DFT (r2SCAN) gives Ir$_3$NiSi$_2$ (iridium nickel silicide) in #115 a cell parameter a of 3.914 Å and a c-axis length of 5.550 Å.

hybrid DFT (HSE06) gives a neutral lead vacancy ($\mathrm{V_{Pb}}$) (site 5 of 5) in Pb$_5$SnS$_5$Se in #6 (24-atom supercell, referenced to the pure elements) (remark: doubtful: it includes the strain energy of another functional's geometry) a formation energy of 2.30 eV.

SOGGA predicts that intermetallic Mo$_3$Co$_3$Al$_2$(10$\bar{1}$0) surface in #155 (thickness t = 6.0 Å) has a density of electronic states g(E) within roughly 0.2 eV on either side of the Fermi level of 1.181 states/eV per atom.

HSEsol gives ordered W$_{0.5}$Mo$_{0.5}$Si(110) surface in #99 (thickness t = 11.2 Å) a work function φ of 4.65 eV.

r²SCAN+SOC gives an atomically thin sheet of TaMoS$_4$ (tantalum molybdenum sulfide) in #7 (2-layer) a work function φ of 6.14 eV.

DFT (LDA) gives AgZnPO$_4$(100) surface in #82 (thickness t = 12.8 Å) an E$_{vac}$ − E$_{VBM}$ of 7.21 eV.

r²SCAN+D3(BJ)-ATM predicts that a neutral native platinum interstitial ($\mathrm{Pt_{i}}$) in Pt$_3$Ag$_3$Te$_8$ (platinum silver telluride) in #166 (cell size N$_{atoms}$ = 28) has a density of electronic states g(E) within roughly 0.4 eV on either side of the Fermi level of 0.461 states/eV per atom.

r²SCAN+SOC gives a neutral Sb vacancy (site 3 of 4) in Al7As3Sb4 in R3m (42-atom cell, from the pure elements) (remark: doubtful: it includes the strain energy of another functional's geometry) a formation energy of 3.51 eV.

hybrid DFT (HSE06) predicts that a titanium-on-tungsten substitution ($\mathrm{Ti_{W}}$) (site 2 of 7) in intermetallic W$_{13}$Cr$_3$ in #38 (sublattice concentration 1/26) has a density of electronic states g(E) within roughly 0.4 eV on either side of the Fermi level of 0.333 states/eV per atom.

PET-OMAD-S (machine-learned potential) gives CuGa2PS2 in I-4m2 an average volume per atom of 18.9 A^3/atom.

DFT (r2SCAN) gives UFe2B6 in Immm a density of electronic states g(E) within roughly 0.4 eV on either side of the Fermi level of 0.531 states/eV per atom, a spin polarisation in the vicinity of the Fermi level of 32.41 % and a maximum spin magnetic moment on a single atom of 1.747 μB.

DFT (r2SCAN) gives a neutral Cr-on-Ni antisite (site 3 of 4) in CrNi9Cu2 in P4/mmm (48-atom cell) a density of electronic states g(E) within roughly 0.4 eV on either side of the Fermi level of 1.090 states/eV per atom, a spin polarisation in the vicinity of the Fermi level of -26.10 %, a total spin magnetic moment of the cell of 28.35 μB and a maximum spin magnetic moment on a single atom of 2.816 μB.

N12 predicts that a (11-20) film of RhPd (about 10 Å thick) has a work function φ of 4.53 eV.

MACE-MPA-0 (machine-learned potential) predicts that the (100) surface of Au8Al in C2/m (13.2 Å film) has an E$_{surf}$ of 0.84 J/m^2.

r²SCAN+rVV10 predicts that MgPbS$_2$ (magnesium lead sulfide) in #166 has an orientationally averaged effective hole mass (harmonic average) of 0.341 mₑ.

hybrid DFT (HSE06) predicts that LaRh$_2$P$_2$ (lanthanum rhodium phosphide) in #129 has a density of electronic states g(E) within roughly 0.2 eV on either side of the Fermi level of 0.379 states/eV per atom.